Ba4CdGa (P4/mmm)
functional: r2SCAN
mass density: 4.43 g/cm^3
E$_{coh}$ per atom: 2.30 eV/atom

ZrCoGeH (P4/nmm)
functional: r2SCAN
mass density: 7.74 g/cm^3
decomposition energy ΔE$_d$ (compound minus competing phases): -19 meV/atom
E$_{coh}$ per atom: 4.71 eV/atom
total density of states (TDOS) at E$_F$: 0.38 per eV per atom

thorium monosilicide (Fm-3m)
functional: r2SCAN
mass density: 7.79 g/cm^3
decomposition energy ΔE$_d$ (compound minus competing phases): 12 meV/atom
E$_{coh}$ per atom: 6.01 eV/atom
total density of states (TDOS) at E$_F$: 0.27 per eV per atom
expt.: ThSi (B27, Pnma): density 9.03 g/cm³ (calculated from lattice constants, X-ray)

LiIrS$_2$ (R-3m)
functional: r2SCAN
mass density: 6.78 g/cm^3
decomposition energy ΔE$_d$ (compound minus competing phases): 63 meV/atom
E$_{coh}$ per atom: 4.48 eV/atom

Cu$_2$ZnSiTe$_4$ (Pmn2$_1$)
functional: r2SCAN
mass density: 5.71 g/cm^3
decomposition energy ΔE$_d$ (compound minus competing phases): 11 meV/atom
E$_{coh}$ per atom: 3.10 eV/atom
expt.: Cu2ZnSiTe4 (tetragonal): density 5.795 g/cm³ (from X-ray cell)

LaBeSi (P-6m2)
functional: PBE
mass density: 4.81 g/cm^3
decomposition energy ΔE$_d$ (compound minus competing phases): -26 meV/atom
E$_{coh}$ per atom: 4.72 eV/atom
total density of states (TDOS) at E$_F$: 0.74 per eV per atom

forsterite (Mg2SiO4) (Pnma)
functional: r2SCAN
mass density: 3.23 g/cm^3
decomposition energy ΔE$_d$ (compound minus competing phases): -28 meV/atom
E$_{coh}$ per atom: 5.86 eV/atom
expt.: density 3.222 g/cm³ (forsterite)

calcium digermanide (I4$_1$/amd)
functional: r2SCAN
mass density: 4.48 g/cm^3
E$_{coh}$ per atom: 3.71 eV/atom
total density of states (TDOS) at E$_F$: 0.349 per eV per atom

K$_2$TiS$_3$ (C2/c)
functional: r²SCAN+rVV10
mass density: 2.37 g/cm^3
decomposition energy ΔE$_d$ (compound minus competing phases): -37 meV/atom
E$_{coh}$ per atom: 4.27 eV/atom

Na$_3$C (P-3)
functional: r²SCAN+rVV10
mass density: 1.13 g/cm^3
decomposition energy ΔE$_d$ (compound minus competing phases): 9 meV/atom
E$_{coh}$ per atom: 2.77 eV/atom
total density of states (TDOS) at E$_F$: 0.40 per eV per atom

K$_4$AuBi$_3$ (C2), non-spin-polarized
functional: r²SCAN+rVV10
mass density: 5.41 g/cm^3
E$_{coh}$ per atom: 2.33 eV/atom

ScIr$_5$P (P4/mmm)
functional: r2SCAN
mass density: 16.64 g/cm^3
E$_{coh}$ per atom: 6.70 eV/atom
total density of states (TDOS) at E$_F$: 0.669 per eV per atom

Hg$_2$Sb$_3$Cl (C2/c)
functional: r²SCAN+rVV10
mass density: 7.25 g/cm^3
decomposition energy ΔE$_d$ (compound minus competing phases): 15 meV/atom
E$_{coh}$ per atom: 2.10 eV/atom

Rb$_2$GeIBr$_3$ (Cm)
functional: r2SCAN
mass density: 3.70 g/cm^3
decomposition energy ΔE$_d$ (compound minus competing phases): 13 meV/atom
E$_{coh}$ per atom: 2.86 eV/atom

VReO$_6$ (R3)
functional: r2SCAN
mass density: 5.68 g/cm^3
decomposition energy ΔE$_d$ (compound minus competing phases): 19 meV/atom
E$_{coh}$ per atom: 5.64 eV/atom

CaI2 (Pbca)
functional: r2SCAN
mass density: 3.82 g/cm^3
decomposition energy ΔE$_d$ (compound minus competing phases): 43 meV/atom
E$_{coh}$ per atom: 3.35 eV/atom
expt.: CaI2 (P-3m1): density 3.96 g/cm³ (288 to 298 K), cohesive energy 3.18 eV per atom (heats of formation)